Calculated properties

Compound	Case	Functional	Remark	Energy relative to AbC AcB stacking [meV per unit cell]	Interlayer spacing between the facing atomic planes [Å]	Electrostatic potential step (vacuum above minus below) [mV]
a bilayer of BiTeBr (Te-Bi-Br from the bottom) in AbC CbA stacking	sites lettered from the bottom, anions in capitals	LDA	not checked against measurements	78.73	3.722	-1330.6